At the DFT-r2SCAN level, In substituting for Hf near the a-HfO2/a-InGaZn4O7 interface (at a depth of 6.0 Å in amorphous HfO2 from interface 2, 6-fold coordinated by O) (remark: one site in one model; shallow levels aren't counted) shows a thermodynamically stable charge state with E_F at the valence band maximum of amorphous InGaZn4O7 of 1 e and a stable charge state with the Fermi level at the conduction band minimum of a-InGaZn4O7 of -1 e. According to HISS, carbon substituting for oxygen together with added hydrogen near the amorphous Al2O3/amorphous InGaZn4O7 interface (in the amorphous InGaZn4O7, 1.9 Å away from interface 1) (remark: one site in one model; shallow levels aren't counted; the passivant doesn't stay bonded at the defect; includes a wider rearrangement of the stack) has a thermodynamically stable charge state with E_F at the valence band maximum of amorphous InGaZn4O7 of 7 e and a stable charge state with the Fermi level at the conduction band minimum of a-InGaZn4O7 of -1 e.